Calculated properties

tantalum(III) nitride (TaN) (space group P6₃/mmc), (101̄0) surface, slab thickness = 5.1 Å | DFT (PBE) | mean nearest-neighbor separation 2.142 Å | slab thickness between the outermost nuclei 3.821 Å | shortest nearest-neighbor distance 2.128 Å
(110)-oriented B2 nickel monoaluminide surface, slab thickness = 12.1 Å | DFT (PBEsol) | mean nearest-neighbor separation 2.447 Å | slab thickness between the outermost nuclei 10.30 Å | shortest nearest-neighbor distance 2.388 Å
zinc-blende GaBi (space group F-43m), (110) surface, 6.7 Å film | DFT (PBEsol) | mean nearest-neighbor separation 2.738 Å | slab thickness between the outermost nuclei 5.007 Å | shortest nearest-neighbor distance 2.734 Å
(110)-oriented AgNiAl surface (space group I4mm), slab thickness = 8.5 Å | DFT (PBE) | mean nearest-neighbor separation 2.486 Å | slab thickness between the outermost nuclei 6.544 Å | shortest nearest-neighbor distance 2.326 Å
(110)-oriented half-Heusler TiPtGe surface (space group F4̄3m), slab thickness = 10.5 Å | DFT (PBEsol) | mean nearest-neighbor separation 2.511 Å | slab thickness between the outermost nuclei 8.382 Å | shortest nearest-neighbor distance 2.468 Å
(101̄0)-oriented TaCr₂ surface (space group P6₃/mmc), slab thickness = 8.4 Å | DFT (PBEsol) (remark: doubtful) | mean nearest-neighbor separation 2.446 Å | slab thickness between the outermost nuclei 6.932 Å | shortest nearest-neighbor distance 2.203 Å
(112̄0)-oriented Pb₅S₃Te₂ surface (space group R3̄m), slab thickness = 6.5 Å | DFT (PBEsol) | mean nearest-neighbor separation 2.842 Å | slab thickness between the outermost nuclei 4.564 Å | shortest nearest-neighbor distance 2.630 Å
BiSb₃Se₂Te₄ (space group Cm), two-dimensional crystal, 2-layer slab | PBE+D3(BJ) | mean nearest-neighbor separation 2.985 Å | vertical height h between the lowest and highest atoms 17.02 Å | average spacing between neighboring layers 9.891 Å